DFT results

HSE06 run on wurtzite AlN (P6₃mc), Be(Al)–V(Al) complex, charge -1, spin 3/2, about Cs symmetry, nucleus: Al with 4 N at 1.87 to 1.91 Å, 1.87 Å from the atom with the most spin, mean of 2 alike (remark: a state with opposed spins is lower; the ground state is unsure; the isotropic part lacks core polarization) finished: isotropic component of the aluminum-27 hyperfine interaction = -10.3 MHz, axial part b of the aluminum-27 hyperfine interaction (A∥ = A_iso + 2b) = 0.31 MHz